Simulation summary

An O atom (bonded to 2 Ga and 1 Zn; 3.60 Å from the defect) at an O vacancy with one H 3.9 Å away (charge -1; as H on metal; the missing O was bonded to 3 Ga; the metals nearest to the vacant site are Ga at 1.3 Å, Ga at 1.5 Å, Zn at 1.8 Å, Zn at 3.2 Å and Zn at 3.3 Å) in amorphous Ga-Zn oxide (Ga:Zn = 1:1) was studied in LAK on r2SCAN geometries (remark: such values missed their lab check; a learned potential made the glass; metals trap two of the electrons), where its quadrupole coupling C_Q of ¹⁷O equals 5.10 MHz.
Cl replacing O in α-gallia (R-3c) (charge state +1, free-carrier scattering neglected, defect concentration 1 × 10²⁰ cm⁻³) was studied in r2SCAN + T-matrix and Boltzmann transport (remark: this method missed its lab check on dopants that give free carriers; the defect's scattering is probably a little low), where its mean phonon-defect scattering rate from the force-constant change alone (1.5 THz) equals 0.87 ns⁻¹, its mean phonon-defect scattering rate from the force-constant change alone (2 THz) equals 3.2 ns⁻¹, its mean phonon-defect scattering rate from the force-constant change alone (3 THz) equals 42 ns⁻¹, its mean phonon-defect scattering rate from the force-constant change alone (4 THz) equals 81 ns⁻¹, its mean phonon-defect scattering rate from the force-constant change alone (6 THz) equals 65 ns⁻¹ and its mean phonon-defect scattering rate from the force-constant change alone (8 THz) equals 110 ns⁻¹.
A gain peak (mostly the O-H stretch of weakly hydrogen-bonded OH bonded to Si; the higher in wavenumber of 2 such) in the infrared difference spectrum (after less before, reacting groups only, field normal to the surface, 20 cm-1 line width) of the step O-MoOCl3* + NH3 → O-MoOCl2(NH2)* + HCl (earlier: MoOCl4 binds at O-H and loses Cl as HCl) on α-cristobalite SiO2(101) with 4.9 single silanols per nm² (1.6 nm² cell) was studied in r2SCAN+rVV10 (remark: such values missed their lab check in r2SCAN+rVV10; the product may have lower forms), where its harmonic wavenumber equals 3702 cm-1.
An In atom (neighbours O at 2.07, 2.11, 2.13, 2.17, 2.19 and 2.47 Å; nearest metal In at 3.23 Å; 5.08 Å from the defect) at an O vacancy with one H 2.0 Å away (charge 0; as H on metal; the missing O was bonded to 3 In and 1 Zn; the metals nearest to the vacant site are In at 1.9 Å, Ga at 1.9 Å, In at 2.5 Å, In at 3.0 Å and Zn at 3.0 Å) in amorphous In-Ga-Zn-O (In:Ga:Zn = 4:1:1) was studied in HSE06 on r2SCAN geometries (remark: not checked against measurements; a learned potential made the glass; the structure isn't a minimum in HSE06; it may ionize in a larger cell; this method's Ga and In couplings were 30 to 70% too small in two measured radicals; the isotropic part lacks core polarization; this form is never the stable one in HSE06), where its isotropic ¹¹⁵In hyperfine coupling equals 32.0 MHz, its principal ¹¹⁵In hyperfine value (smallest in size) equals 31.3 MHz, its principal ¹¹⁵In hyperfine value (middle in size) equals 31.6 MHz and its principal ¹¹⁵In hyperfine value (largest in size) equals 33.0 MHz.